Simulation summary

* fcc Pd, +0.8% biaxial strain in the (110) plane: EAM (force field) E$_{strain}$ 1.369 meV per atom, mean biaxial stress (tension positive) 1.862 GPa
* TiTaRu4Al2 (space group P4/mmm): PET-OMAD-S (machine-learned potential) formation enthalpy -0.76 eV per atom